Simulation summary

Task: estimate the LAK on r2SCAN geometries result for a Ga atom (bonded to 4 O; 2.95 Å from the defect) at an O vacancy (charge 0; the missing O was bonded to 1 Ga and 2 Zn; nearest metals Ga at 1.4 Å, Zn at 1.8 Å, Ga at 2.9 Å, Zn at 3.1 Å and Ga at 3.8 Å) in low-density amorphous InGaZnO4 (5.53 g/cm³) (remark: such values missed their lab check; a learned potential made the glass; the sign means little, as η is near 1).
Answer: gallium-71 quadrupolar coupling C_Q 6.8 MHz